Relaxed structures from a DFT study of Ti on Al's site in LaAlO3 (R-3c)

They can include metastable forms and reference structures, such as a clean host or a free molecule. Learned potentials proposed many of the starting structures, and made any amorphous part.

A periodic cell (Al31La32O96Ti, charge +1), relaxed in HSE06:
160
Lattice="0 0 -13.0697 0 -12.3752 4.3566 -10.7172 6.1876 4.3566" pbc="T T T"
O -1.431 -0.607 -11.973
La -0.001 -3.094 -11.922
La 0 -9.274 -9.795
O -1.244 -7.116 -9.794
O -0.176 -4.638 -9.804
O -1.248 -2.17 -9.806
La -5.353 -0.003 -9.794
O -2.86 -0.006 -9.794
O -6.598 2.162 -9.793
Al -0.003 -12.355 -8.699
Al 0 -3.094 -8.713
Al -8.019 1.539 -8.699
Al -2.68 1.547 -8.713
La -2.684 -10.823 -7.618
O -1.435 -8.669 -7.623
O -2.501 -6.19 -7.618
La -0.001 -6.192 -7.628
O -4.107 -4.026 -7.629
O -6.784 -3.707 -7.617
O -1.427 -3.712 -7.623
La -8.035 -1.554 -7.618
O -5.173 -1.546 -7.625
La -2.684 -1.544 -7.628
O -6.791 0.607 -7.619
O -1.434 0.62 -7.614
O -4.114 0.936 -7.626
O -7.852 3.089 -7.616
O -9.47 5.251 -7.632
Al 0 -9.281 -6.535
Al -2.681 -4.64 -6.536
Al -5.359 0 -6.535
Al 0.001 0 -6.536
Al -8.037 4.64 -6.534
O -3.922 -9.903 -5.456
La -2.684 -7.741 -5.452
La -5.365 -3.095 -5.452
O -2.866 -3.089 -5.453
La 0 -3.094 -5.505
O -9.284 -0.62 -5.455
O -3.927 -0.607 -5.451
La 0 -12.37 -5.442
O -1.245 -10.217 -5.444
La -7.99 -7.699 -5.427
O -5.525 -7.735 -5.443
O -0.189 -7.74 -5.448
O -3.929 -5.563 -5.439
O -6.614 -5.274 -5.448
O -1.248 -5.251 -5.438
O -8.216 -3.1 -5.439
O -6.604 -0.936 -5.444
O -1.242 -0.935 -5.435
La -8.034 1.544 -5.441
O -5.545 1.546 -5.444
O -9.291 3.712 -5.447
Al -5.359 -6.187 -4.357
Al -8.038 -1.547 -4.357
Al -2.699 -1.539 -4.371
Al -5.359 3.094 -4.356
La -5.353 -9.28 -3.261
O -2.502 -9.275 -3.274
La 0 -9.288 -3.275
O -4.104 -7.101 -3.265
O -6.789 -6.812 -3.274
O -1.425 -6.796 -3.259
La -2.728 -4.676 -3.286
O -10.529 -4.635 -3.266
La -8.034 -4.634 -3.261
O -5.194 -4.64 -3.27
O -6.796 -2.472 -3.257
O -1.462 -2.494 -3.278
O -9.473 -2.158 -3.269
O -4.12 -2.162 -3.277
O -7.858 0.006 -3.276
La -5.365 0.004 -3.275
O -2.497 -0.009 -3.258
O -9.47 2.17 -3.263
O -4.106 2.164 -3.271
O -6.787 2.479 -3.261
O -10.542 4.638 -3.266
Al -2.682 -7.735 -2.178
Al -5.361 -3.092 -2.179
Ti 0 -3.094 -2.178
Al -8.039 1.546 -2.179
La -2.683 -10.821 -1.095
O -0.172 -10.832 -1.083
O -3.934 -8.668 -1.097
O -1.256 -8.364 -1.089
O -6.611 -8.349 -1.084
O -8.217 -6.185 -1.096
La -5.365 -6.191 -1.081
O -2.865 -6.195 -1.08
O -1.248 -4.059 -1.075
O -6.603 -4.02 -1.082
O -9.283 -3.706 -1.091
O -3.917 -3.714 -1.101
La -8.034 -1.552 -1.095
O -5.522 -1.546 -1.088
La -2.734 -1.523 -1.071
O -0.21 -1.53 -1.075
O -9.287 0.607 -1.097
O -3.935 0.629 -1.086
O -6.613 0.924 -1.086
O -8.225 3.09 -1.078
Al 0 -9.281 0
Al -2.696 -4.653 0.014
Al -8.039 -4.641 0
Al -10.715 -0.02 -0.014
Al -5.359 0 0
La -0.007 -12.316 1.071
O -1.422 -9.911 1.088
La -8.034 -7.732 1.085
O -5.174 -7.733 1.088
La -2.682 -7.74 1.095
O -6.794 -5.575 1.091
O -1.44 -5.573 1.1
O -9.474 -5.259 1.081
O -4.12 -5.251 1.091
O -7.86 -3.1 1.097
La -5.367 -3.093 1.095
O -2.493 -3.09 1.078
O -9.467 -0.937 1.084
O -4.105 -0.924 1.086
O -6.784 -0.629 1.086
O -10.508 1.531 1.075
La -7.984 1.523 1.071
O -5.196 1.546 1.088
O -6.801 3.714 1.101
O -9.47 4.06 1.075
Al -2.679 -10.826 2.179
Al -5.359 -6.188 2.178
Al -0.002 -6.188 2.179
Al -8.039 -1.549 2.178
Al -2.679 -1.545 2.179
Al -5.357 3.092 2.179
O -1.251 -11.438 3.273
La -5.351 -9.282 3.261
O -2.859 -9.275 3.26
O -6.598 -7.124 3.266
O -9.278 -6.801 3.256
O -3.925 -6.8 3.266
La -8.036 -4.635 3.262
O -5.545 -4.642 3.269
La -2.684 -4.643 3.272
O -9.296 -2.464 3.269
O -3.931 -2.478 3.261
O -6.613 -2.164 3.271
La -10.711 -0.059 3.286
O -8.221 0.009 3.258
O -9.256 2.494 3.277
Al -8.022 -7.722 4.342
Al -2.68 -7.734 4.357
Al -5.359 -3.094 4.356
O -4.115 -8.355 5.439
O -7.853 -6.18 5.437
La -5.353 -6.184 5.438
O -9.462 -4.011 5.446
O -10.546 -1.543 5.44
O -9.476 0.935 5.434
Al -8.036 -4.64 6.534
O -9.293 -5.579 7.615

A periodic cell (Al31La32O96Ti, net moment 1 μB), relaxed in HSE06:
160
Lattice="0 0 -13.0697 0 -12.3752 4.3566 -10.7172 6.1876 4.3566" pbc="T T T"
La -2.677 -4.636 -9.798
O -0.199 -4.646 -9.803
O -3.934 -2.46 -9.799
O -1.259 -2.163 -9.794
La -5.354 0.01 -9.796
O -2.854 0.011 -9.82
La -0.041 -0.015 -9.818
Al -5.357 -3.088 -8.705
Al -0.001 -3.1 -8.717
Al -2.685 1.547 -8.713
O -9.47 5.213 -7.677
O -1.443 -8.688 -7.644
O -2.482 -6.198 -7.605
La -0.001 -6.181 -7.629
O -4.101 -4.038 -7.643
O -1.425 -3.715 -7.62
O -5.161 -1.565 -7.587
La -2.684 -1.552 -7.617
O -6.791 0.593 -7.635
O -1.454 0.599 -7.623
O -4.119 0.923 -7.636
O -7.833 3.075 -7.615
La -5.355 3.091 -7.626
Al -0.023 -9.259 -6.55
Al -8.048 4.612 -6.552
Al -2.682 -4.637 -6.533
Al -5.357 -0.002 -6.532
Al -0.019 -0.004 -6.527
O -5.545 -7.727 -5.453
La -2.694 -7.728 -5.452
O -0.225 -7.687 -5.484
O -3.937 -5.565 -5.452
O -8.219 -3.085 -5.459
O -2.882 -3.077 -5.463
La -8.036 1.538 -5.452
O -5.544 1.557 -5.466
O -9.301 3.675 -5.469
O -1.26 -10.198 -5.439
O -3.935 -9.889 -5.437
O -6.619 -5.252 -5.43
O -1.264 -5.222 -5.418
La -5.365 -3.096 -5.442
O -6.605 -0.922 -5.43
O -1.246 -0.935 -5.441
O -9.281 -0.603 -5.449
O -3.923 -0.592 -5.43
Al -5.361 -6.186 -4.355
Al -0.009 -6.176 -4.36
Al -8.043 -1.548 -4.355
Al -2.68 -1.546 -4.357
Al -5.351 3.084 -4.354
O -2.503 -9.289 -3.253
La -0.03 -9.251 -3.272
O -4.104 -7.123 -3.277
O -6.784 -6.812 -3.265
O -1.425 -6.818 -3.267
La -8.049 -4.65 -3.269
O -5.16 -4.644 -3.268
La -2.678 -4.642 -3.27
O -6.8 -2.493 -3.265
O -1.436 -2.5 -3.283
O -9.492 -2.157 -3.301
O -4.114 -2.157 -3.272
La -5.362 0.001 -3.268
O -2.477 -0.015 -3.25
O -4.096 2.13 -3.295
O -9.459 2.161 -3.279
O -6.778 2.455 -3.268
O -10.529 4.634 -3.268
La -8.037 4.604 -3.273
O -10.532 -4.661 -3.249
O -7.862 -0.012 -3.249
Al -2.68 -7.734 -2.178
Al -5.34 -3.088 -2.186
Al -0.003 -3.09 -2.182
Al -8.039 1.548 -2.178
Al -2.678 1.545 -2.18
O -8.289 -6.256 -1.154
La -2.682 -10.825 -1.087
O -0.2 -10.823 -1.089
O -3.934 -8.65 -1.09
O -6.61 -8.346 -1.066
O -1.255 -8.344 -1.08
La -5.33 -6.216 -1.085
O -2.857 -6.178 -1.104
La -0.005 -6.184 -1.087
O -6.54 -4.023 -1.1
O -1.241 -4.015 -1.078
O -3.905 -3.691 -1.09
O -9.344 -3.601 -1.106
La -8.04 -1.509 -1.084
O -5.548 -1.538 -1.089
La -2.676 -1.54 -1.097
O -0.199 -1.527 -1.127
O -9.299 0.64 -1.088
O -3.935 0.623 -1.093
O -6.618 0.934 -1.078
La -10.715 3.094 -1.089
O -8.215 3.107 -1.107
La -5.358 3.089 -1.085
Ti -8.039 -4.64 0
Al -2.675 -4.639 0
Al -5.359 0.008 0.003
Al -0.003 -0.005 -0.008
O -1.422 -9.903 1.095
O -5.134 -7.781 1.127
La -2.666 -7.74 1.096
O -6.733 -5.679 1.106
O -1.425 -5.579 1.08
O -9.537 -5.257 1.1
O -4.1 -5.27 1.082
La -5.319 -3.078 1.104
O -2.506 -3.103 1.106
La -0.006 -3.103 1.083
O -9.467 -0.934 1.066
O -4.101 -0.929 1.08
O -6.776 -0.58 1.112
O -1.426 -0.633 1.085
O -10.533 1.538 1.11
La -2.683 1.544 1.084
La -8.041 1.558 1.095
O -5.161 1.554 1.09
O -6.796 3.699 1.092
O -9.472 4.018 1.073
O -7.788 -3.023 1.153
Al -5.337 -6.208 2.193
Al 0 -6.188 2.178
Al -8.029 -1.517 2.196
Al -2.68 -1.546 2.178
O -2.878 -9.27 3.248
O -5.545 -4.619 3.249
O -1.259 -11.429 3.286
O -6.585 -7.123 3.301
O -1.247 -7.121 3.268
O -9.277 -6.786 3.265
O -3.917 -6.779 3.288
La -8.028 -4.63 3.269
O -9.293 -2.468 3.265
O -6.607 -2.117 3.32
O -8.245 0.021 3.258
O -6.607 2.162 3.268
O -9.286 2.503 3.278
Al -8.034 -7.731 4.355
Al -2.68 -7.734 4.356
Al -10.716 -3.094 4.354
Al -8.039 1.548 4.356
O -4.113 -8.346 5.445
La -10.712 -6.184 5.441
La -5.362 -6.186 5.447
O -9.458 -4.028 5.43
O -6.782 -3.725 5.446
La -8.039 -1.551 5.449
O -9.47 0.933 5.445
O -7.858 -6.195 5.459
O -10.532 -1.552 5.453
Al -5.36 -9.279 6.535
Al -8.039 -4.64 6.535
La -8.039 -7.729 7.621
O -9.295 -5.555 7.623
La -10.715 -3.094 7.622

A periodic cell (Al31La32O96Ti, charge +1), relaxed in DD-r2SCAN (22.6% exact exchange):
160
Lattice="0 0 -13.0462 0 -12.3347 4.3487 -10.6821 6.1673 4.3487" pbc="T T T"
O -1.409 -0.639 -11.952
La -0.001 -3.084 -11.9
Al -2.672 -1.54 -10.87
Al -5.34 3.082 -10.87
La -0.002 -9.244 -9.777
O -1.259 -7.061 -9.776
O -0.14 -4.622 -9.786
O -1.263 -2.193 -9.787
La -5.336 -0.003 -9.777
O -2.815 -0.004 -9.778
O -6.597 2.187 -9.775
Al -0.004 -12.314 -8.682
Al -0.001 -3.084 -8.696
Al -7.993 1.534 -8.682
Al -2.672 1.542 -8.696
La -2.674 -10.787 -7.604
O -1.412 -8.609 -7.608
O -2.53 -6.17 -7.603
La -0.002 -6.173 -7.614
O -4.077 -3.982 -7.614
O -6.746 -3.728 -7.604
O -1.405 -3.732 -7.609
La -8.008 -1.548 -7.604
O -5.195 -1.542 -7.609
La -2.676 -1.539 -7.614
O -6.751 0.637 -7.605
O -1.411 0.648 -7.602
O -4.083 0.899 -7.611
O -7.864 3.079 -7.601
O -9.421 5.265 -7.616
Al -0.001 -9.251 -6.522
Al -2.673 -4.625 -6.523
Al -5.342 0 -6.522
Al 0 0.001 -6.523
Al -8.012 4.625 -6.521
La -0.001 -3.084 -5.493
La -0.001 -12.329 -5.43
O -1.261 -10.15 -5.433
O -3.929 -9.9 -5.443
La -7.965 -7.676 -5.416
O -5.475 -7.709 -5.434
La -2.674 -7.716 -5.44
O -0.152 -7.713 -5.438
O -3.936 -5.514 -5.429
O -6.61 -5.285 -5.436
O -1.263 -5.265 -5.428
O -8.154 -3.088 -5.431
La -5.348 -3.083 -5.44
O -2.821 -3.079 -5.443
O -6.602 -0.899 -5.433
O -1.258 -0.899 -5.425
O -9.273 -0.648 -5.442
O -3.934 -0.637 -5.439
La -8.008 1.539 -5.43
O -5.49 1.542 -5.435
O -9.28 3.732 -5.435
Al -2.691 -1.534 -4.362
Al -5.342 -6.167 -4.348
Al -8.013 -1.542 -4.348
Al -5.343 3.084 -4.347
La -5.336 -9.252 -3.255
La -0.001 -9.258 -3.267
O -2.531 -9.247 -3.265
O -4.075 -7.05 -3.26
O -6.749 -6.82 -3.266
O -1.404 -6.807 -3.254
La -2.72 -4.659 -3.279
O -10.533 -4.621 -3.257
La -8.01 -4.618 -3.255
O -5.21 -4.626 -3.262
O -1.44 -2.451 -3.273
O -6.755 -2.435 -3.252
O -9.423 -2.184 -3.262
O -4.088 -2.187 -3.269
O -7.87 0.004 -3.266
La -5.349 0.003 -3.267
O -2.526 -0.008 -3.252
O -9.422 2.193 -3.257
O -4.076 2.187 -3.264
O -6.748 2.438 -3.256
O -10.545 4.622 -3.258
Al -2.674 -7.71 -2.173
Al -5.344 -3.082 -2.174
Ti -0.001 -3.084 -2.173
Al -8.013 1.541 -2.174
La -2.676 -10.787 -1.092
O -0.138 -10.794 -1.082
O -3.939 -8.607 -1.091
O -6.608 -8.353 -1.081
O -1.269 -8.364 -1.086
O -8.155 -6.165 -1.092
La -5.349 -6.171 -1.08
O -2.819 -6.173 -1.08
O -6.601 -3.975 -1.08
O -1.266 -4.012 -1.07
O -9.273 -3.726 -1.087
O -3.925 -3.731 -1.095
La -8.01 -1.547 -1.092
O -5.471 -1.54 -1.086
La -2.724 -1.517 -1.067
O -0.171 -1.522 -1.073
O -9.276 0.639 -1.092
O -3.939 0.656 -1.083
O -6.609 0.891 -1.083
O -8.161 3.081 -1.078
Al -0.001 -9.251 0.001
Al -8.013 -4.626 0.001
Al -2.689 -4.638 0.016
Al -10.681 -0.021 -0.014
Al -5.342 0 0.001
La -0.006 -12.276 1.07
O -1.401 -9.909 1.086
La -8.008 -7.707 1.084
O -5.195 -7.709 1.088
La -2.675 -7.714 1.094
O -6.753 -5.525 1.089
O -1.417 -5.524 1.097
O -9.425 -5.274 1.08
O -4.088 -5.268 1.09
O -7.87 -3.089 1.095
La -5.35 -3.085 1.094
O -2.523 -3.081 1.08
O -9.418 -0.903 1.083
O -4.076 -0.891 1.085
O -6.745 -0.655 1.085
O -10.514 1.522 1.075
La -7.96 1.517 1.07
O -5.214 1.54 1.088
O -6.759 3.731 1.098
O -9.418 4.012 1.073
Al -2.672 -10.791 2.176
Al -5.342 -6.167 2.175
Al -0.002 -6.168 2.176
Al -8.013 -1.544 2.175
O -1.266 -11.432 3.268
La -5.335 -9.25 3.257
O -2.814 -9.245 3.256
O -6.597 -7.067 3.261
O -9.268 -6.81 3.254
O -3.931 -6.809 3.262
La -8.009 -4.621 3.257
O -5.49 -4.625 3.263
La -2.676 -4.628 3.267
O -9.283 -2.426 3.265
O -3.936 -2.438 3.258
O -6.609 -2.187 3.266
La -10.678 -0.058 3.281
O -8.159 0.008 3.254
O -9.245 2.451 3.275
Al -7.996 -7.696 4.335
Al -2.672 -7.709 4.35
Al -5.342 -3.084 4.35
O -4.083 -8.359 5.431
O -7.865 -6.162 5.431
La -5.336 -6.163 5.431
O -9.416 -3.97 5.437
O -10.547 -1.54 5.433
O -9.427 0.899 5.427
Al -8.011 -4.625 6.524
O -9.28 -5.527 7.605

A periodic cell (Al31La32O96Ti, net moment 1 μB), relaxed in DD-r2SCAN (22.6% exact exchange):
160
Lattice="0 0 -13.0462 0 -12.3347 4.3487 -10.6821 6.1673 4.3487" pbc="T T T"
O -1.265 -7.061 -9.783
La -2.668 -4.623 -9.779
O -0.166 -4.625 -9.793
O -3.939 -2.421 -9.78
O -1.273 -2.178 -9.769
La -5.338 0.01 -9.778
O -2.817 0.014 -9.806
La -0.034 -0.013 -9.802
Al -5.338 -3.077 -8.686
Al -0.001 -3.089 -8.7
Al -2.675 1.542 -8.697
O -9.423 5.221 -7.668
O -1.418 -8.631 -7.636
La -5.342 -6.167 -7.606
O -2.508 -6.181 -7.585
La -0.003 -6.161 -7.614
O -4.069 -3.998 -7.63
O -6.741 -3.744 -7.607
O -1.402 -3.736 -7.606
O -5.174 -1.562 -7.568
La -8.013 -1.543 -7.604
La -2.674 -1.545 -7.605
O -6.747 0.618 -7.627
O -1.424 0.625 -7.619
O -4.082 0.887 -7.617
O -7.842 3.059 -7.595
La -5.339 3.08 -7.611
Al -0.025 -9.23 -6.54
Al -2.673 -4.621 -6.52
Al -5.34 -0.002 -6.518
Al -0.018 -0.005 -6.513
Al -8.02 4.596 -6.542
O -5.493 -7.698 -5.451
O -0.193 -7.66 -5.476
O -8.163 -3.072 -5.453
O -2.839 -3.064 -5.457
O -5.495 1.554 -5.459
O -9.289 3.7 -5.456
O -1.279 -10.132 -5.434
O -3.944 -9.883 -5.419
La -2.684 -7.704 -5.44
O -3.943 -5.513 -5.439
O -6.617 -5.26 -5.414
O -1.278 -5.232 -5.404
La -5.346 -3.085 -5.432
La 0.001 -3.083 -5.435
O -6.605 -0.887 -5.423
O -1.264 -0.896 -5.432
O -9.272 -0.627 -5.431
O -3.933 -0.619 -5.412
La -8.011 1.534 -5.439
La -2.673 1.543 -5.433
Al -0.01 -6.156 -4.35
Al -5.344 -6.167 -4.347
Al -8.017 -1.543 -4.347
Al -2.672 -1.542 -4.348
Al -5.334 3.073 -4.345
La -0.027 -9.223 -3.262
O -4.073 -7.076 -3.275
O -6.742 -6.828 -3.264
O -1.404 -6.826 -3.26
La -8.023 -4.636 -3.273
O -5.178 -4.636 -3.253
La -2.67 -4.626 -3.263
O -6.757 -2.459 -3.268
O -1.411 -2.465 -3.283
O -9.44 -2.182 -3.291
O -4.08 -2.187 -3.264
La -5.344 0 -3.26
O -4.066 2.149 -3.291
O -9.41 2.177 -3.278
O -6.739 2.417 -3.261
O -10.525 4.614 -3.253
La -8.007 4.595 -3.264
O -2.523 -9.262 -3.242
O -10.532 -4.649 -3.244
O -7.866 -0.015 -3.238
O -2.505 -0.019 -3.239
Al -2.672 -7.709 -2.173
Al -5.325 -3.078 -2.182
Al -0.004 -3.081 -2.177
Al -8.013 1.542 -2.174
Al -2.671 1.538 -2.176
O -8.224 -6.231 -1.168
O -0.166 -10.782 -1.094
O -3.94 -8.592 -1.087
O -6.606 -8.346 -1.061
O -1.271 -8.342 -1.072
La -5.317 -6.194 -1.085
O -2.821 -6.156 -1.105
La -0.005 -6.163 -1.085
O -6.548 -3.974 -1.105
O -1.262 -3.97 -1.079
O -3.92 -3.708 -1.077
O -9.338 -3.621 -1.104
La -8.018 -1.511 -1.083
O -5.501 -1.53 -1.094
La -2.67 -1.538 -1.091
O -0.169 -1.521 -1.127
O -9.286 0.667 -1.086
O -3.942 0.652 -1.089
O -6.616 0.907 -1.069
O -8.159 3.099 -1.109
La -5.341 3.078 -1.082
Al 0 -9.251 0
Ti -8.013 -4.625 0.001
Al -2.668 -4.625 0.001
Al -5.343 0.005 0.004
Al -0.005 -0.006 -0.009
O -1.4 -9.905 1.092
O -5.151 -7.758 1.129
La -2.66 -7.714 1.093
O -6.687 -5.63 1.106
O -1.4 -5.535 1.072
O -9.478 -5.277 1.107
O -4.064 -5.286 1.087
La -5.31 -3.071 1.107
O -2.526 -3.097 1.11
La -0.006 -3.093 1.082
O -9.42 -0.904 1.063
O -4.071 -0.905 1.074
O -1.404 -0.662 1.084
O -6.737 -0.616 1.109
O -10.53 1.53 1.112
O -5.178 1.541 1.097
La -2.675 1.54 1.084
La -8.015 1.55 1.092
O -6.754 3.711 1.084
O -9.42 3.971 1.076
O -7.801 -3.019 1.17
Al -5.318 -6.188 2.193
Al -0.001 -6.168 2.175
Al -8.005 -1.512 2.195
Al -2.672 -1.542 2.175
Al -5.343 3.085 2.175
O -2.835 -9.237 3.238
O -5.494 -4.602 3.245
O -8.183 0.025 3.248
O -1.275 -11.42 3.283
La -0.002 -9.251 3.259
O -6.585 -7.068 3.293
O -9.269 -6.792 3.27
O -3.925 -6.787 3.289
La -8.002 -4.615 3.275
O -9.284 -2.422 3.266
O -6.603 -2.137 3.321
O -6.607 2.19 3.263
O -9.279 2.466 3.28
La -8.012 4.627 3.257
Al -8.008 -7.707 4.349
Al -2.672 -7.709 4.35
Al -8.013 1.542 4.35
O -4.079 -8.357 5.436
La -10.679 -6.166 5.434
O -9.409 -3.991 5.416
O -9.418 0.894 5.437
O -7.863 -6.178 5.455
O -10.532 -1.553 5.453
Al -8.013 -4.625 6.524
O -9.284 -5.506 7.609

A periodic cell (Al31La32O96Ti, charge +1), relaxed in r2SCAN:
160
Lattice="0 0 -13.1111 0 -12.3986 4.3704 -10.7375 6.1993 4.3704" pbc="T T T"
La -0.001 -3.1 -11.962
O -1.423 -0.63 -12.012
Al -2.685 -1.548 -10.924
Al -5.367 3.098 -10.925
La -0.001 -9.291 -9.826
O -1.258 -7.109 -9.824
La -2.689 -4.652 -9.828
O -0.153 -4.646 -9.836
O -1.262 -2.193 -9.836
La -5.362 -0.004 -9.826
O -2.842 -0.004 -9.827
O -6.622 2.187 -9.823
Al -0.003 -12.376 -8.725
Al -0.001 -3.1 -8.74
Al -8.033 1.541 -8.725
Al -2.685 1.55 -8.74
La -0.001 -6.204 -7.652
O -4.104 -4.015 -7.653
La -2.689 -1.547 -7.652
O -4.11 0.916 -7.65
O -9.477 5.28 -7.655
La -2.688 -10.843 -7.642
O -1.426 -8.666 -7.647
O -2.529 -6.203 -7.64
O -6.787 -3.736 -7.642
O -1.418 -3.741 -7.648
La -8.05 -1.556 -7.642
O -5.207 -1.551 -7.647
O -6.792 0.627 -7.643
O -1.425 0.639 -7.64
O -7.89 3.094 -7.638
Al -0.001 -9.299 -6.555
Al -2.686 -4.649 -6.556
Al -5.369 0 -6.555
Al 0.001 0.001 -6.556
Al -8.053 4.649 -6.554
La 0 -12.394 -5.458
O -1.26 -10.215 -5.46
O -3.942 -9.94 -5.471
La -2.688 -7.756 -5.468
O -0.166 -7.754 -5.467
O -5.515 -7.749 -5.462
O -3.948 -5.554 -5.456
O -6.637 -5.301 -5.463
O -1.262 -5.28 -5.455
O -8.209 -3.104 -5.458
La -5.376 -3.1 -5.468
O -2.849 -3.094 -5.472
La -0.001 -3.1 -5.519
O -6.628 -0.916 -5.46
O -1.257 -0.915 -5.451
O -9.313 -0.639 -5.47
O -3.947 -0.627 -5.467
La -8.049 1.547 -5.458
O -5.532 1.551 -5.463
O -9.321 3.741 -5.462
La -8.007 -7.716 -5.445
Al -5.369 -6.199 -4.37
Al -8.054 -1.55 -4.37
Al -2.706 -1.541 -4.385
Al -5.37 3.1 -4.37
La -5.363 -9.299 -3.272
O -2.53 -9.295 -3.281
La -0.001 -9.307 -3.284
O -4.101 -7.098 -3.276
O -6.79 -6.845 -3.284
O -1.418 -6.832 -3.271
O -5.224 -4.65 -3.278
La -2.732 -4.683 -3.295
O -10.573 -4.645 -3.273
La -8.051 -4.643 -3.272
O -6.797 -2.459 -3.269
O -1.457 -2.475 -3.292
O -9.479 -2.184 -3.28
O -4.117 -2.187 -3.287
O -7.896 0.004 -3.283
La -5.376 0.004 -3.284
O -2.525 -0.009 -3.268
O -9.477 2.193 -3.274
O -4.103 2.186 -3.281
O -6.789 2.462 -3.273
O -10.586 4.646 -3.274
Al -2.687 -7.75 -2.184
Al -5.371 -3.098 -2.185
Ti -0.001 -3.1 -2.185
Al -8.054 1.548 -2.186
O -0.151 -10.85 -1.088
La -2.689 -10.842 -1.098
O -3.952 -8.663 -1.097
O -6.635 -8.384 -1.086
O -1.268 -8.397 -1.092
O -8.21 -6.196 -1.1
La -5.376 -6.203 -1.086
O -2.848 -6.205 -1.086
O -6.628 -4.007 -1.085
O -1.268 -4.046 -1.074
O -9.313 -3.732 -1.093
O -3.938 -3.739 -1.102
La -8.05 -1.555 -1.098
O -5.511 -1.548 -1.093
La -2.737 -1.526 -1.074
O -0.185 -1.527 -1.077
O -9.316 0.63 -1.098
O -3.952 0.649 -1.088
O -6.636 0.908 -1.089
O -8.217 3.097 -1.084
Al -0.001 -9.299 0.001
Al -2.703 -4.663 0.016
Al -8.054 -4.65 0
Al -10.735 -0.022 -0.015
Al -5.369 0 0.001
La -0.006 -12.342 1.075
O -1.414 -9.95 1.091
La -2.689 -7.755 1.099
La -8.05 -7.747 1.088
O -5.207 -7.75 1.093
O -6.795 -5.567 1.094
O -1.431 -5.566 1.103
O -9.481 -5.29 1.084
O -4.116 -5.283 1.094
O -7.897 -3.106 1.102
La -5.377 -3.1 1.099
O -2.522 -3.097 1.086
O -9.473 -0.921 1.087
O -4.102 -0.908 1.09
O -6.786 -0.649 1.089
O -10.554 1.526 1.078
La -8.002 1.526 1.075
O -5.227 1.547 1.094
O -6.801 3.739 1.103
O -9.471 4.046 1.075
Al -2.685 -10.846 2.186
Al -5.369 -6.199 2.186
Al -0.002 -6.2 2.187
Al -8.054 -1.552 2.185
O -1.265 -11.478 3.284
La -5.362 -9.298 3.273
O -2.842 -9.292 3.27
O -6.622 -7.116 3.277
O -9.308 -6.833 3.269
O -3.944 -6.832 3.278
La -8.05 -4.644 3.273
O -5.532 -4.649 3.278
O -3.95 -2.462 3.274
O -9.324 -2.449 3.281
O -6.636 -2.187 3.282
La -10.732 -0.057 3.296
O -8.214 0.009 3.269
O -9.282 2.475 3.293
Al -8.036 -7.736 4.355
Al -2.685 -7.749 4.371
Al -5.369 -3.1 4.371
O -4.111 -8.392 5.456
O -7.891 -6.193 5.457
La -5.363 -6.195 5.457
O -9.47 -4.002 5.463
O -10.588 -1.548 5.46
O -9.482 0.915 5.452
Al -8.052 -4.648 6.555
O -9.321 -5.567 7.643
